Calculated properties

When interstitial O in amorphous InGaZnO4 (cooled at 3 K/ps) (at a site where it rests at charge 0 as a peroxide ion, with O bonded to Ga at 1.89 Å, In at 2.19 Å, and O bonded to Zn at 1.96 Å, In at 2.25 Å, Ga at 2.33 Å, Fermi level at the conduction band minimum, against ½O2) is calculated with r²SCAN (remark: a learned potential made the glass; not checked against measurements, and a related check on crystals missed; a single hole may be bound too weakly; one site in one model), the defect formation energy E^f[X^q] for q = -1 is 0.04 eV. We ran optB88-vdW//rev-vdW-DF2 on Ti(HN(CH3)2)N adsorbed on N/Ti-terminated TiN(100) (remark: the same calculation in rev-vdW-DF2 missed its lab check) and found that its formation energy relative to Ti(s), CH4(g), NH3(g) and H2(g) is 1.28 eV. We ran HSE on interstitial O in amorphous Ga2O3 (at a site where it rests at charge 0 as a peroxide ion, with O bonded to Ga at 1.89 Å, Ga at 2.02 Å, and O bonded to Ga at 1.88 Å, Ga at 2.05 Å, Fermi level at the conduction band minimum, against ½O2) (remark: a learned potential made the glass; not checked against measurements, and a related check on crystals missed; one site in one model) and found that its defect formation energy E^f[X^q] for q = 0 is 1.54 eV and its defect formation energy E^f[X^q] for q = -2 is -1.89 eV. We ran HSE on an interstitial H2 molecule in amorphous In-Ga-Zn oxide (In:Ga:Zn = 5:1:3) (mean over sites beside voids, Fermi level at the conduction band minimum, against H2 gas) (remark: a learned potential made the glass; not checked against measurements) and found that its formation energy of molecular H2 (q = 0) is 0.32 eV. When N occupying the oxygen site in amorphous 4:1:1 In-Ga-Zn oxide (n-type limit (E_F at the CBM), chemical potentials set by ½N2 and ½O2, original first shell of the O site: Ga at 2.07 Å, In at 2.18, 2.19 and 2.20 Å) is calculated with r²SCAN (remark: a learned potential made the glass; not checked against measurements, and a related check on crystals missed; one site in one model), the defect formation energy E^f[X^q] for q = +1 is 5.55 eV and the defect formation energy E^f[X^q] for q = -1 is 4.81 eV. When CH3CH2C adsorbed on Mo(110) is calculated with optB88-vdW//rev-vdW-DF2 (remark: the same calculation in rev-vdW-DF2 missed its lab check), the ΔE_form (ref. CH4(g) and H2(g)) is 1.24 eV. We ran rev-vdW-DF2 on the Mo(NH)Cl adsorbate on the mixed molybdenum/nitrogen termination of beta-Mo2N(001) (remark: this method missed its lab check) and found that its formation energy relative to Mo(s), HCl(g), NH3(g) and H2(g) is -1.75 eV. When CF3C(O)2CHC(O)CF(O)O adsorbed on Cu(111) is calculated with optB88-vdW//rev-vdW-DF2 (remark: the same calculation in rev-vdW-DF2 missed its lab check), the formation energy relative to H2O(g), CH4(g), HF(g) and H2(g) is 10.63 eV. We ran rev-vdW-DF2 on atomic Ru adsorbed on Ru(0001) precovered with 5.9 CO per nm² (1.02 nm² of surface per periodic cell) (remark: this method missed its lab check on clean surfaces) and found that its formation energy, Ru(s) reference is 1.61 eV and its adsorption energy relative to that on the clean surface (positive = destabilized) is 0.27 eV. We ran RPBE//rev-vdW-DF2 on adsorbed CH3CH2CH2CH on Si-terminated tetragonal WSi2(112) (remark: the same calculation in rev-vdW-DF2 missed its lab check) and found that its ΔE_form (ref. CH4(g) and H2(g)) is 3.40 eV. We ran optB88-vdW//rev-vdW-DF2 on OH(ads) on Si-terminated t-MoSi2(112) (O precoverage = 7.3 nm⁻²) (1.24 nm² of surface per periodic cell) (remark: the same calculation in rev-vdW-DF2 missed its lab check on clean surfaces; the surface itself rearranges; the layer rearranges into a lower form than its reference; the layer has a lower arrangement that the search missed; may include a further rebuilding of the surface) and found that its ΔE_form (ref. H2O(g) and H2(g)) is -1.58 eV and its adsorption energy relative to that on the clean surface (positive = destabilized) is -0.18 eV. We ran r2SCAN+rVV10//rev-vdW-DF2 on adsorbed SiClOC(CH3)(CHC(CH3)(O)) on CoSi2(111) with Si termination (remark: the same calculation in rev-vdW-DF2 missed its lab check) and found that its ΔE_f (references: CH4(g), H2O(g), SiH4(g), HCl(g), H2(g)) is 2.63 eV. We ran HSE06+D3(BJ) on H at an interstitial site near the interface between the MoS2 monolayer and its amorphous HfO2 overlayer (5.9 Å into the amorphous HfO2 from interface 2, bonded to 1 O at charge +1, bonded to 2 Hf at charge -1, Fermi level at the VBM of monolayer MoS2, against H2 molecules) (remark: one site in one model; not checked against measurements) and found that its E^f (q = -1) is 3.80 eV. When interstitial F in amorphous In-Ga-O with an In/Ga atomic ratio of 1/1 (site of a twofold-coordinated fluoride anion at charge -1, F–Ga distances of 1.99 and 2.07 Å, Fermi energy at the conduction band edge, with respect to ½F2) is calculated with r²SCAN (remark: a learned potential made the glass; not checked against measurements; one site in one model), the defect formation energy E^f[X^q] for q = -1 is -3.25 eV. We ran HSE06 (relaxed in HSE06) on N occupying the oxygen site in amorphous 3:2:1 In-Ga-Zn oxide (mean over sites, E_F = E_CBM, vs. ½N2 and ½O2) (remark: a learned potential made the glass; not checked against measurements, and a related check on crystals missed) and found that its defect formation energy E^f[X^q] for q = +1 is 5.53 eV, its defect formation energy E^f[X^q] for q = 0 is 4.67 eV and its defect formation energy E^f[X^q] for q = -1 is 3.74 eV. We ran r2SCAN+rVV10//rev-vdW-DF2 on CH2CH2OH* on Pt(111) (remark: the same calculation in rev-vdW-DF2 missed its lab check) and found that its ΔE_f (vs. CH4(g), H2O(g), H2(g)) is 1.28 eV.